Computed values

Crystal, Symmetry, Method, Remark, Result, measured
Zn2HfBa, "P4/mmm, #123", SevenNet-l3i5 (machine-learned potential), doubtful: it relaxed to a cell whose proportions differ from the given one's by over 8%, second-order elastic constant C44 27.56 GPa; Voigt-Reuss-Hill Poisson ratio ν_VRH 0.274; longitudinal sound velocity v_l (polycrystalline) 3.154 km/s; polycrystalline transverse sound velocity 1.760 km/s; Debye characteristic temperature from elastic data 200.5 K, -
HgCu2SiO4, "P-3m1, #164", SevenNet-l3i5 (machine-learned potential), -, second-order elastic constant C44 6.34 GPa, -
PbB2GeO6, R-3, MACE-MPA-0 (machine-learned potential), -, second-order elastic constant C44 40.16 GPa; Voigt-Reuss-Hill Poisson ratio ν_VRH 0.304; longitudinal sound velocity v_l (polycrystalline) 5.747 km/s; polycrystalline transverse sound velocity 3.051 km/s; Debye characteristic temperature from elastic data 451.5 K, -
Mo4S7Se, "P3m1, #156", SevenNet-l3i5+D3(BJ) (machine-learned potential), -, second-order elastic constant C44 8.16 GPa; Voigt-Reuss-Hill Poisson ratio ν_VRH 0.315, -
Au3Pt4, "R3m, #160", EAM (force field), -, second-order elastic constant C44 27.75 GPa, -
fcc Al, -, DFT (PBEsol), -, second-order elastic constant C44 39.72 GPa, "C44 28 GPa (fcc, single crystal, 298 K)"
NbSi5C6, P3m1, MACE-MPA-0 (machine-learned potential), doubtful: the cell is unstable against strain in DFT, second-order elastic constant C44 103.5 GPa, -
HgMg2Ba3B3O9F3, "R3, #146", SevenNet-0 (machine-learned potential), -, second-order elastic constant C44 16.55 GPa; Voigt-Reuss-Hill Poisson ratio ν_VRH 0.377; longitudinal sound velocity v_l (polycrystalline) 4.454 km/s; polycrystalline transverse sound velocity 1.982 km/s; Debye characteristic temperature from elastic data 271.9 K, -